In-Ga-O in the amorphous phase (In:Ga at. ratio 1:5), O atom (neighbours Ga at 1.79 Å (which has 4 O), Ga at 1.84 Å (4 O), Ga at 1.95 Å (6 O); 3.03 Å from the defect) at an O vacancy holding one H (charge +1; as H on metal; the missing O was bonded to 4 Ga; nearest metals Ga at 1.9 Å, Ga at 2.1 Å, Ga at 2.5 Å, Ga at 2.7 Å and Ga at 3.0 Å) by LAK on r2SCAN geometries (remark: such values missed their lab check; a learned potential made the glass; the structure isn't a minimum in HSE06; includes a lasting rearrangement of the glass) -> quadrupole coupling C_Q of ¹⁷O 5.08 MHz, field-gradient asymmetry η 0.49
w-aluminum nitride, Hf substitutional on Al next to a Si substitutional on Al, charge +1, spin 1/2, about C1 symmetry, nucleus: Al with 4 N at 1.87 to 1.95 Å, 3.26 Å from the atom with the most spin by r2SCAN on HSE06 geometries (remark: sensitive to the k-mesh; rough, as it's sensitive to the k-mesh; the isotropic part lacks core polarization) -> isotropic ²⁷Al hyperfine coupling a 13.9 MHz, axial ²⁷Al hyperfine coupling b (A∥ = a + 2b) 1.17 MHz
h-boron nitride, Be substitutional on B next to a C substitutional on N, experimental lattice parameters, q = +1, S = 1/2, approximately Cs symmetry by PBEsol on HSE06 geometries -> net spin on all the B atoms 0.03 electrons, net spin on all the Be atoms 0.01 electrons, net spin on all the C atoms -0.04 electrons, net spin on all the N atoms 1.00 electrons
amorphous oxide with a metal composition of In:Ga:Zn = 2:3:1, O atom (bonded to 3 In and 1 Ga; to 2 In and 1 Ga without the defect; 3.54 Å from the defect) at an O vacancy (charge +2; the missing O was bonded to 2 In, 1 Ga and 1 Zn; nearest metals In at 2.3 Å, In at 2.6 Å, Zn at 2.7 Å, Ga at 2.7 Å and In at 3.4 Å) by r²SCAN (remark: such values missed their lab check; a learned potential made the glass) -> quadrupole coupling C_Q of ¹⁷O 3.01 MHz, field-gradient asymmetry η 0.80
ligand-transfer intermediate in the gas-phase reaction In(C2H5)2F + Zn(C2H5)2 → In(C2H5)3 + Zn(C2H5)F, S = 0, new bonds formed and old bonds not yet broken by ωB97M-V//ωB97X-D3(BJ) (remark: not checked against measurements) -> enthalpy at 298 K relative to the separated reactants -79.9 kJ/mol
the reaction TiCpCl2* → TiCl2* + (Cp)* on Si/Ti-terminated Ti5Si3(0001) by optB88-vdW//rev-vdW-DF2 (remark: this method puts whole depositions too far uphill; the program warned about an electronic state; an adsorbate's ring lies on the surface, and has nearly left its metal) -> reaction energy (each species adsorbed separately) 0.18 eV
amorphous In-Ga-Zn oxide (In:Ga:Zn = 1:1:4), Zn atom (with a share of the trapped electrons; neighbours O at 2.00, 2.07, 2.14 and 2.25 Å; nearest metal In at 2.65 Å; 2.74 Å from the defect) at interstitial H (charge -1; as a hydroxyl; nearest metals Ga at 2.4 Å, Ga at 2.6 Å, Ga at 2.6 Å, Zn at 2.7 Å and Zn at 2.8 Å) by HSE06 ΔSCF on r2SCAN geometries (remark: not checked against measurements; a learned potential made the glass; it may ionize in a larger cell; metals trap two of the electrons, and in HSE06 such forms are almost never as stable as charge +1; includes a lasting rearrangement of the glass; without the cell's charged background, about 0.2 eV higher per unit of positive charge) -> core-level Zn 2p binding-energy shift (relative to its element's mean in the defect-free film) 0.02 eV
AlI adsorbed on Al-terminated D023-ZrAl3(110) by optB88-vdW//rev-vdW-DF2 (remark: the same calculation in rev-vdW-DF2 missed its lab check) -> adsorption energy (negative if bound) -1.94 eV, formation energy (against Al(s), HI(g) and H2(g)) -1.62 eV
amorphous hydrogenated silicon carbide (a-SiC:H) containing 42 at.% hydrogen (Si40C44H60 model), reaction Si-CH3 + H2S → Si-SH + CH4 of one molecule with one Si-CH3 bond, representative site with a 1.89 Å Si–C bond, target Si bound to 4 C, leaving C bound to 3 H and 1 Si inclined at 111°, 111° and 112° to the bond, initial state with the molecule adjacent by r2SCAN+rVV10 (remark: the glass is a bond-switching model) -> Bader charge of the attacked Si 2.74 e, Bader charge of the leaving C -0.74 e, Bader charge of the molecule's S 0.09 e, Bader charge of the transferred H -0.05 e
ZB gallium arsenide, Si substitutional on Ga next to a vacancy on the Ga sublattice, charge -2, Cs symmetry, local vibrational mode: the highest of 3 by RPBE at r2SCAN's lattice -> harmonic wavenumber (64-site cell, one k-point) 395 cm-1
titanium diboride (P6/mmm, No. 191), AlB2 prototype, [0001] tensile loading, all other stresses zero by RPBE (remark: not checked against measurements; in r2SCAN an instability sets in before the peak) -> engineering tensile strain at the peak stress 32.5 %
beta-gallium oxide, F substitutional on O next to a Zn substitutional on Ga, charge +1, spin 1/2, on the Ga site with 4 O at a mean 1.84 Å and the O site with 3 Ga at a mean 1.91 Å, about C1 symmetry, nucleus: Ga with 4 O at 1.82 to 1.88 Å, 3.28 Å from the atom with the most spin by DD-PBE0 on HSE06 geometries (remark: the isotropic part lacks core polarization) -> isotropic ⁶⁹Ga hyperfine coupling a -31.0 MHz, axial ⁶⁹Ga hyperfine coupling b (A∥ = a + 2b) 0.48 MHz
Ga-Zn-O in the amorphous phase (Ga:Zn at. ratio 1:5), Zn atom (bonded to 5 O; to 4 O without the defect; 2.48 Å from the defect) at interstitial H (charge -1; as a hydroxyl; nearest metals Zn at 2.3 Å, Zn at 2.4 Å, Zn at 2.5 Å, Ga at 2.5 Å and Zn at 2.7 Å) by LAK on r2SCAN geometries (remark: such values missed their lab check; a learned potential made the glass; metals trap two of the electrons, and in HSE06 such forms are almost never as stable as charge +1; includes a lasting rearrangement of the glass) -> quadrupole coupling C_Q of ⁶⁷Zn 15.0 MHz
(10-10) surface of α-quartz SiO2 bearing 7.6 vicinal silanols per nm², band of the Si-O stretch of OH bonded to Si (mixed with the motion of the slab's own bonds; the 3rd highest in wavenumber of 3 such; one mode per cell) at the reacting site after the step O-H* + HfCl4 → O-HfCl3* + HCl, A_cell = 1.3 nm² by GGA-PBEsol (remark: the product may have lower forms) -> mean length of the stretching bonds 1.650 Å
α-quartz GeO2 (P3121), Hf on Ge's site next to interstitial H, charge 0, spin 1/2, about C1 symmetry, nucleus: H with 1 O at 0.98 Å, part of the defect, 2.73 Å from the atom with the most spin by PBEsol on HSE06 geometries (remark: this charge is never the stable one) -> isotropic ¹H hyperfine coupling a 15.5 MHz, axial ¹H hyperfine coupling b (A∥ = a + 2b) 7.25 MHz, net spin on the atom (in its Voronoi cell) 0.017 electrons
second transition state in the aqueous cleavage of the Si-H bond of SiH2(SiH3)-H (a cluster model of silicon) by OH⁻ with N(CH3)4⁺, 3 further explicit waters, etchant at 1 mol/L, its parts already together, associative path; at this point: Si-H breaks and H transfer by B3LYP-D4/C-PCM -> Si-H distance (bond to the leaving group) 2.056 Å, magnitude of the imaginary frequency 919 cm-1
amorphous Si3N4 with 4.3 × 10¹⁴ F/cm² and 4.3 × 10¹⁴ NH/cm², etch step (*N)3SiF + HF(g) + NH3(g) → (*N)2SiF2 + *NH + NH3(g) (HF breaking the Si-N back bond, with NH3 as the proton's relay), central Si with r(Si–F) = 1.58 Å and r(Si–N) = 1.73, 1.77, 1.80 Å before reaction, scissile bond 1.80 Å, A_cell = 1.16 nm² by HSE06-D3(BJ)//r2SCAN+rVV10 (remark: not checked against measurements; its edge-sharing tetrahedra may be unusually reactive; one patch of a glass that a learned potential made; one site of one small amorphous model; the surface is metastable, as it has a lower form) -> reaction energy (from the separated reactants to the separated products) -1.90 eV, reaction energy (from the separated reactants to the adsorbed products, before desorption) -2.50 eV, desorption energy of the gaseous product 0.60 eV
gallium dangling bond back-bonded to three nitrogen atoms near the interface of SiO2 on polar GaN faces, 0.7 Å into the GaN from interface 1, the Ga face, (0001), of GaN against SiO2, total charge 0, reaction: Ga• + H2S → Ga-SH + H by r2SCAN+rVV10 (remark: one path at one site in one model; a route with other bond changes is lower; the released atom ends up bonded, not free; more than one step, with one saddle converged; not checked against measurements) -> energy of the transition state relative to the neutral dangling bond alone and H2S in the gas 1.20 eV
sapphire (alumina), Mn substitutional on Al, charge +1, spin 3/2, about C3 symmetry, nucleus: Al with 6 O at 1.84 to 1.99 Å, 2.82 Å from the atom with the most spin, mean of 3 alike by DD-PBE0 on HSE06 geometries -> quadrupole coupling eQVzz/h of ²⁷Al -2.11 MHz, net spin on the atom (in its Voronoi cell) 0.002 electrons
substitutional nitrogen impurity (N_O) in an amorphous oxide of Ga and Zn in the atomic ratio 1:2, O site, pre-defect bonds 1.89/1.95 Å to Ga and 2.09/2.15 Å to Zn, EF = EC, vs. ½N2 and ½O2 by HISS (remark: a learned potential made the glass; not checked against measurements, and a related check on crystals missed; one site in one model; may include the glass's own relaxation) -> formation energy (charge +1) 5.69 eV, formation energy (charge -1) 2.97 eV
magnesium diffusing along a symmetric Σ3 (111)[1-10] tilt boundary in FCC copper by GGA-PBEsol (remark: the same calculation in r2SCAN missed its lab check) -> segregation energy from its most stable site in bulk Cu (negative if bound) 0.00 eV
clean Mo(110) surface, Hf atom (bonded to 4 O, and to Mo of the surface) of intact adsorbed Hf(OtBu)4, areal coverage of 0.65 per square nanometer by r2SCAN ΔSCF on r2SCAN+rVV10 geometries (remark: its lab check passed, but had no case like this; its calibration, in a metal, may not carry over; less sure for a transition metal in a compound) -> core-level Hf 4f7/2 binding energy (from the Fermi level, calibrated to one measured line) 15.14 eV
In-Ga-O in the amorphous phase (In:Ga at. ratio 3:1), In atom (bonded to 5 O; 3.42 Å from the defect) at interstitial H (charge +1; as a hydroxyl; nearest metals In at 2.7 Å, In at 2.7 Å, In at 2.8 Å, In at 2.9 Å and In at 3.0 Å) by LAK on r2SCAN geometries (remark: such values missed their lab check, which had only other elements; a learned potential made the glass; includes a lasting rearrangement of the glass; the sign means little, as η is near 1) -> quadrupole coupling C_Q of ¹¹⁵In 141 MHz
Si(111), with one H on each top Si atom, etch step (*Si)2SiI2 → the surface without it + SiI2(g) (SiI2 leaving; once the site has reacted with 1 HI), 1.15 nm² cell by HSE06-D3(BJ)//r2SCAN+rVV10 (remark: its k-points omit Γ, so the gap may be too wide; the saddle may be that of another motion) -> calculated gap of the thin slab with its surface states (at the transition state) 1.06 eV
clean (100) surface of TiN, Si atom (in C2H6ClSi; bonded to 2 C and Cl, and to Ti of the surface) of reacted SiMe2Cl2 (split into C2H6ClSi (on Ti) and Cl (on Ti)), areal coverage of 0.86 per square nanometer by PBEsol ΔSCF on r2SCAN+rVV10 geometries (remark: not checked against measurements; other products may be lower) -> core-level Si 2p3/2 binding-energy shift (relative to Si bonded to 2 C and 2 Cl in gaseous SiMe2Cl2, after adding the adsorbate-free surface's work function) -4.92 eV
F-terminated m-ZrO2(-111) (18.0 F nm⁻²), reaction Zr(SCH3)2* + F* + CH3SH(g) → Zr(SCH3)3* + HF(g) at a top Zr atom (originally bonded to 6 F; already out on the surface, 6.4 Å from its lattice site), reconstructed surface, 1.33 nm² cell by ωB97M-V//r2SCAN+rVV10 (remark: not checked against measurements; a state may be metastable; includes a rearrangement of the surface; the surface has many rebuilt forms, and lower ones may exist; the surface is metastable, as it has a lower form) -> reaction energy of the ligand's uptake 0.85 eV
decomposition of surface-bound CH3N(CH3)CH2CH2 to surface-bound N(CH3)2 and C2H4 on aluminum-terminated Ni2Al3(10-11) by harmonic transition-state theory on RPBE//rev-vdW-DF2 -> log10 of the forward rate constant in s⁻¹ (200 °C) 3.4, log10 of the forward rate constant in s⁻¹ (300 °C) 5.4, log10 of the forward rate constant in s⁻¹ (400 °C) 6.8, log10 of the backward rate constant in s⁻¹ (300 °C, per site at unit coverages) -5.4
aqueous conversion of [MoO(C2H3O2)(OH)2(H2O)2] (distorted octahedral, doublet, ligand bound by 1 carboxyl O) to [MoO(C2H3O2)(OH)2(H2O)] (square pyramidal, doublet, ligand bound by 1 carboxyl O), balanced by liquid water; ligand, in any protonation state: acetate by LC-ωPBE-D3(BJ)/SMD//B3LYP-D4 with no outer waters (remark: not checked against measurements) -> standard Gibbs energy change at 25 °C -11.5 kJ/mol
free-standing rutile (P42/mnm) TiO2(001) slab with 10 cation layers, 2 O per face swapped for 2 Cl each, both faces, 2×2 cell of area 84 Å² by r2SCAN+rVV10 (remark: not checked against measurements) -> change from the bulk in the spacing between cation layers 1 and 2 (counted from the surface, mean of both faces) -19.9 %, change from the bulk in the spacing between cation layers 2 and 3 (counted from the surface, mean of both faces) 17.4 %, change from the bulk in the spacing between cation layers 3 and 4 (counted from the surface, mean of both faces) -13.2 %, change from the bulk in the spacing between cation layers 4 and 5 (counted from the surface, mean of both faces) 12.6 %, change from the bulk in the spacing between cation layers 5 and 6 (counted from the surface, mean of both faces) -11.5 %
reaction Hf(CpH)(NH2)Cl* → Hf(NH2)Cl* + CpH* on Hf/N-terminated HfN(100) by optB88-vdW//rev-vdW-DF2 (remark: the same calculation in rev-vdW-DF2 missed its lab check; the barrier may be too low, as DFT didn't follow the whole path) -> activation barrier from the adsorbed reactant 1.52 eV
O vacancy near the SiO2/4H-SiC(1-100) interface, 4.4 Å from interface 1 in a-SiO2, coordinated by 2 Si by TASK (remark: one site in one model; the same calculation in HSE06 missed its lab check) -> effective correlation energy U (charge +1) -1.35 eV
outward P diffusion at TaSi2(10-12) (Si-terminated), areal density 1.0 P atoms/nm², from the strongest binding site no more than 2.15 Å below the surface to the strongest one on it by rev-vdW-DF2 (remark: not checked against measurements; a host atom moved far off its site; metastable, as a structure with a displaced host atom lies over 1 eV lower) -> overall barrier (without zero-point energy) 0.34 eV